DFT results

Within LAK on r2SCAN geometries, a Ga atom (neighbours O at 1.87, 1.87 and 1.88 Å; H at 1.57 Å; nearest metal Zn at 2.94 Å; 1.57 Å from the defect) at an O vacancy holding one H (charge -1; as H on metal; the missing O was bonded to 2 In and 1 Ga; nearest metals In at 1.9 Å, Ga at 1.9 Å, In at 2.1 Å, Zn at 3.9 Å and Zn at 3.9 Å) in low-density a-InGaZnO$_4$ (ρ = 5.53 g/cm³) (remark: such values missed their lab check; a learned potential made the glass; metals trap two of the electrons, and in HSE06 such forms are almost never as stable as charge +1; the sign means little, as η is near 1) is found to have a ⁷¹Ga QCC (C_Q) of -17.7 MHz and a quadrupolar asymmetry parameter η$_Q$ of 0.98.
Within HSE06 on r2SCAN geometries, a Ga atom (bonded to 4 O; 3.38 Å from the defect) at an O vacancy holding two H (charge 0; as two H on metals; the missing O was bonded to 3 Ga; nearest metals Ga at 1.6 Å, Ga at 2.2 Å, Ga at 3.1 Å, Zn at 3.2 Å and Ga at 3.3 Å) in amorphous Ga-Zn oxide (Ga:Zn = 2:1) (remark: such values missed their lab check; a learned potential made the glass) is found to have a ⁷¹Ga QCC (C_Q) of -14.1 MHz.